First-principles data

gaseous Y(vinyl)3, name: trivinylyttrium | ωB97M-V//ωB97X-D3(BJ) | Y(5s) character of the attached electron's orbital at the anion's equilibrium geometry: 37 % | Y(4d) character of the attached electron's orbital at the anion's equilibrium geometry: 31 % | C(2p) character of the attached electron's orbital at the anion's equilibrium geometry: 4 % | added-electron orbital character not attributable to occupied free-atom shells (geometry-optimized anion): 26 % | excess-electron orbital RMS radius (optimised anion): 2.6 Å